{"compound": "(0001) Ir1 Pd2 Te6 surface", "space_group": "P-31m", "method": "learned potential, on a structure that it relaxed and DFT didn't", "adsorption energy of H by a learned potential, on a structure that it relaxed and DFT didn't [eV]": 0.49}
{"compound": "La1 Na1 Se4 Sn1", "space_group": "P21", "method": "r2SCAN+rVV10", "calculated band gap [eV]": 2.04}
{"compound": "Cd1 O4 Rh2", "space_group": "Fd-3m", "method": "r2SCAN", "density [g/cm³]": 7.46, "energy above competing phases [meV/atom]": -52, "cohesive energy [eV/atom]": 4.38}
{"compound": "Si3 Te2 Th4", "space_group": "P-3m1", "method": "r2SCAN", "root-mean-square Fermi velocity [10⁵ m/s]": 5.59, "ratio of the middle to the lowest plasma frequency": 6.9}
{"compound": "Cd1 F1 H1 O1", "space_group": "Pmn21", "method": "r2SCAN", "change of the mean refractive index with pressure [10⁻³ per GPa]": 1.36, "largest stress-optic coefficient [per TPa]": 8.2, "largest acousto-optic figure of merit for longitudinal sound [10⁻¹⁵ s³/kg]": 0.61}
{"compound": "Li1 Sc1 Te2", "space_group": "P3m1", "method": "r2SCAN+rVV10", "volume [Å³ per atom]": 28.1}
{"compound": "Nb4PN2Cl2", "space_group": "R3m", "method": "PBE", "density [g/cm³]": 5.59, "energy above competing phases [meV/atom]": 164, "cohesive energy [eV/atom]": 5.98, "states at Fermi level [per eV per atom]": 0.49}
{"compound": "As2 Ge1 Te4", "space_group": "R-3m", "method": "r2SCAN, of the electrons alone, at long wavelengths", "birefringence": 1.893, "refractive index": 8.140}
{"compound": "Ho2 Mg1 Si2", "space_group": "P4/mbm", "method": "r2SCAN", "remark": "4f moments left out", "net magnetic moment [μB per atom]": 0.00}
{"compound": "Cl2 O2 Pt1 S2 Tm2", "space_group": "P-3m1", "system": "temperature: 300", "method": "r2SCAN+rVV10", "lattice thermal conductivity along c at 300 K by the Boltzmann equation in r2SCAN [W/(m K)]": 1.09}
{"compound": "Ba3 S1 Si2", "space_group": "Cmmm", "method": "r2SCAN", "formation energy [eV per atom]": -1.11}
{"compound": "Cu1 Ge2 In1 P4", "space_group": "I-4", "method": "HSE06", "volume [Å³ per atom]": 20.7}